Computed values

We ran optB88-vdW//rev-vdW-DF2 on the reaction Ru(CF3C(O)CC(CF3)O)(hfac)* → Ru(hfac)* + CF3C(O)CC(CF3)O* on Ru(0001) (hfac: hexafluoroacetylacetonate) (remark: the same calculation in rev-vdW-DF2 missed its lab check; the barrier may be too low, as DFT didn't follow the whole path; DFT didn't follow the whole path) and found that its activation barrier from the adsorbed reactant is 1.02 eV.
We ran RPBE//rev-vdW-DF2 on the reaction HF* → F* + H* on Mo(321) and found that its activation barrier from the adsorbed reactant is 0.18 eV and its energy of the transition state relative to the gas-phase reactant is -0.10 eV.